Q: What does DFT (r2SCAN) give for Y2Mg3Si2 (C2/m)?
A: The average distance from the Mg site to the atoms in its nearest-neighbour shell is 3.093 Å.

Task: estimate the DFT (r2SCAN) result for MgNiPt3S5O3 (Cm).
Answer: average distance from the Mg site to the atoms in its nearest-neighbour shell 1.977 Å